SnGe3Se4 in Pm, -2% uniaxial strain along [100] by rev-vdW-DF2 → unit-cell parameter a 4.348 Å, unit cell dimension b 3.990 Å, unit-cell edge length c 11.23 Å, density ρ 5.562 g cm⁻³, mean nearest-neighbour distance 2.614 Å, shortest Sn–neighbor distance in the first coordination shell 2.798 Å
GaAl7N8 in P3m1, at 1.5 GPa by DFT (PBE) → unit-cell parameter a 3.132 Å, unit-cell edge length c 20.14 Å, density ρ 3.599 g cm⁻³, mean nearest-neighbour distance 1.904 Å, shortest Ga–neighbor distance in the first coordination shell 1.931 Å, d<sub>max</sub> from Ga to its first coordination shell 1.984 Å
C<sub>2</sub>NbSi in P-4m2 by DFT (PBE) → unit-cell parameter a 3.216 Å, unit-cell edge length c 4.824 Å, density ρ 4.825 g cm⁻³, mean nearest-neighbour distance 1.975 Å
AsF<sub>6</sub>Sb in Pm by PBE+D3(BJ) (remark: doubtful) → unit-cell parameter a 4.435 Å, d<sub>max</sub> from F to its first coordination shell 2.009 Å
Pt10GaAlP2 in Pmmm, +3% uniaxial strain along [100] by DFT (PBEsol) → unit-cell parameter a 4.014 Å, unit cell dimension b 6.792 Å, unit-cell edge length c 7.664 Å, density ρ 16.76 g cm⁻³, mean nearest-neighbour distance 2.512 Å, shortest P–neighbor distance in the first coordination shell 2.387 Å
MgO<sub>2</sub>Zn in C2 by DFT (PBEsol) → unit-cell parameter a 4.574 Å, unit cell dimension b 13.60 Å, unit-cell edge length c 4.574 Å, density ρ 4.260 g cm⁻³, mean nearest-neighbour distance 1.970 Å, β (conventional cell) 90.00 deg
AlInO<sub>6</sub>Zn<sub>3</sub> in R3m by DFT (PBEsol) → unit-cell parameter a 3.253 Å, unit-cell edge length c 41.37 Å, density ρ 5.700 g cm⁻³, mean nearest-neighbour distance 1.953 Å
wolframite-type O<sub>4</sub>ScTa by r2SCAN meta-GGA → unit-cell parameter a 4.816 Å, unit cell dimension b 5.703 Å, unit-cell edge length c 5.125 Å, density ρ 6.842 g cm⁻³, mean nearest-neighbour distance 1.957 Å, β (conventional cell) 91.43 deg
GeS<sub>2</sub> in I-42d by DFT (PBE) → unit-cell parameter a 5.796 Å, unit-cell edge length c 9.089 Å, density ρ 2.975 g cm⁻³, mean nearest-neighbour distance 2.251 Å; vs experimental value: a = 5.48, c = 9.14 Å (II); GeS2 (orthorhombic, Fdd2): density = 2.94 g/cm³ (single crystal)
O<sub>6</sub>ReW in Pmma by DFT (PBEsol) → unit-cell parameter a 5.333 Å, unit cell dimension b 3.773 Å, unit-cell edge length c 10.67 Å, density ρ 7.208 g cm⁻³, mean nearest-neighbour distance 1.877 Å, shortest W–neighbor distance in the first coordination shell 1.887 Å
ilmenite-type ZnTiO3 in R-3 by DFT (PBEsol) → unit-cell parameter a 5.063 Å, unit-cell edge length c 13.83 Å, density ρ 5.233 g cm⁻³, mean nearest-neighbour distance 1.899 Å, shortest Ti–neighbor distance in the first coordination shell 1.870 Å, d<sub>max</sub> from Ti to its first coordination shell 2.077 Å; vs experimental value: a = 5.079, c = 13.927 Å (ilmenite), density = 5.16 g/cm³
GeN<sub>2</sub>OSi in Cm, -3% [010] uniaxial strain by DFT (PBE) → unit-cell parameter a 5.741 Å, unit cell dimension b 8.924 Å, unit-cell edge length c 5.065 Å, density ρ 3.705 g cm⁻³, mean nearest-neighbour distance 1.723 Å, shortest Ge–neighbor distance in the first coordination shell 1.783 Å
VSnO4 in Cmmm by DFT (PBEsol) → unit-cell parameter a 6.498 Å, unit cell dimension b 6.530 Å, unit-cell edge length c 3.100 Å, density ρ 5.899 g cm⁻³, mean nearest-neighbour distance 1.942 Å, shortest Sn–neighbor distance in the first coordination shell 2.061 Å
Bi2SSeTe, sheet by DFT (PBEsol) → unit-cell parameter a 4.158 Å, mean nearest-neighbour distance 2.878 Å, thickness between the outermost atoms 7.122 Å
Al7N2P3As2 in Cm, at 1.5 GPa by DFT (PBEsol) → unit-cell parameter a 12.10 Å, unit cell dimension b 3.673 Å, unit-cell edge length c 10.86 Å, density ρ 3.170 g cm⁻³, mean nearest-neighbour distance 2.164 Å, shortest Al–neighbor distance in the first coordination shell 1.903 Å
HfN<sub>2</sub>Ti in Pmmn by DFT (PBE) → unit-cell parameter a 3.062 Å, unit cell dimension b 5.303 Å, unit-cell edge length c 5.266 Å, density ρ 9.878 g cm⁻³, mean nearest-neighbour distance 2.184 Å, shortest Hf–neighbor distance in the first coordination shell 2.227 Å
MoSSe in P-6m2, P-6m2 atomic arrangement with 30% mixed pairs by PBE+D3(BJ) → unit-cell parameter a 3.210 Å, unit-cell edge length c 12.40 Å, density ρ 6.211 g cm⁻³, mean nearest-neighbour distance 2.464 Å
Hf2ZrN2 in R-3m, -2.4% biaxial strain in the (10-10) plane by DFT (PBE) → unit-cell parameter a 3.259 Å, unit-cell edge length c 22.84 Å, density ρ 11.53 g cm⁻³, mean nearest-neighbour distance 2.232 Å, shortest Zr–neighbor distance in the first coordination shell 2.274 Å, d<sub>max</sub> from Zr to its first coordination shell 2.307 Å
HfO<sub>4</sub>Si in P-4m2, P = 5 GPa by DFT (PBEsol) → unit-cell parameter a 3.298 Å, unit-cell edge length c 5.284 Å, density ρ 7.815 g cm⁻³, mean nearest-neighbour distance 1.875 Å; vs experimental value: HfO4Si (hafnon, I41/amd) at ambient pressure: density = 6.97 g/cm³ (calculated from X-ray cell, synthetic)
BiSb<sub>5</sub>Se<sub>3</sub>Te<sub>6</sub>, 2D sheet, uniaxial Δa/a<sub>0</sub> = -0.75%, with a the shortest lattice vector by DFT (PBEsol) → unit-cell parameter a 4.143 Å, unit cell dimension b 21.77 Å, mean nearest-neighbour distance 2.968 Å, thickness between the outermost atoms 7.129 Å, shortest Se–neighbor distance in the first coordination shell 2.982 Å, d<sub>max</sub> from Se to its first coordination shell 3.039 Å
HfS<sub>8</sub>SnZr<sub>2</sub> in Cm by r²SCAN+D3(BJ) → unit-cell parameter a 13.33 Å, unit cell dimension b 3.650 Å, unit-cell edge length c 12.71 Å, density ρ 4.476 g cm⁻³, mean nearest-neighbour distance 2.542 Å, β (conventional cell) 118.0 deg
Mo<sub>3</sub>O<sub>8</sub>W in P-6m2, -1% [1-100] uniaxial strain by rev-vdW-DF2 → unit-cell parameter a 2.802 Å, unit-cell edge length c 20.02 Å, density ρ 7.262 g cm⁻³, mean nearest-neighbour distance 2.030 Å, shortest W–neighbor distance in the first coordination shell 2.038 Å, d<sub>max</sub> from W to its first coordination shell 2.048 Å
LaMnPS in P4/nmm, P = 4 GPa by DFT (PBEsol) → unit-cell parameter a 3.757 Å, unit-cell edge length c 9.837 Å, density ρ 6.143 g cm⁻³, mean nearest-neighbour distance 2.530 Å, shortest La–neighbor distance in the first coordination shell 2.898 Å, d<sub>max</sub> from La to its first coordination shell 3.299 Å
Au<sub>3</sub>Co<sub>3</sub>Fe<sub>2</sub> in Pmmm by DFT (PBE) → unit-cell parameter a 3.803 Å, unit cell dimension b 3.831 Å, unit-cell edge length c 7.620 Å, density ρ 13.15 g cm⁻³, mean nearest-neighbour distance 2.623 Å